With r2SCAN, we obtain for Y₈C₃Te₂ [P1̄, No. 2] a net magnetization of 0.00 μB per atom.

With r2SCAN, we obtain for BiY₅ [Cmmm, No. 65] a ΔEf of -0.25 eV/atom.

With r2SCAN, we obtain for Ag₂YbGd [Fm3̄m, No. 225] a cell volume per atom of 24.0 Å3/atom.

With r²SCAN+U, we obtain for Cr2V4O13 [P21/c] an average Bader charge of Cr of 1.99 e, an average Bader charge of V of 2.32 e and an average Bader charge of O of -1.02 e.